Q: What does LDA give for Cs2AgAuBr6 in I4/mmm (remark: doubtful: it includes the strain energy of another functional's geometry)?
A: The enthalpy of formation is -1.2 eV atom⁻¹.

Q: What does WC give for Mg2RhIn3 in Pmma?
A: The electronic DOS in a window of about ±0.4 eV centered on the Fermi energy is 0.342 states/eV per atom.